PBEsol ΔSCF on r2SCAN+rVV10 geometries run on pristine W(110), surface W atom (bonded to 10 W, and to W and Cl of the adsorbate; level with the adsorbate-free surface's top heavy atom; one of 2 alike) beside reacted WCl5 (split into Cl3W (on W) and 2 × Cl (on W)), surface concentration Γ = 0.88 nm⁻² (remark: its lab check passed, but had no case like this; other products may be lower) finished: E_B(W 4f7/2) (E_F = 0, calibrated to one experimental line) = 31.19 eV, XPS chemical shift of W 4f7/2 from the substrate component = -0.21 eV